[PET-OMat-S (machine-learned potential)] Y3Ti3Al2C2 (space group P4mm): minimum optical phonon frequency ω_min at the Γ point (imaginary modes negative) = 80.07 cm-1
[DFT (PBEsol)] Mn2CuScS4 (space group P4/mmm): density of states within about 0.2 eV of the Fermi energy = 0.513 states/eV per atom, near-E_F spin polarization = 35.00 %, largest local spin magnetic moment μ_spin = 1.186 μB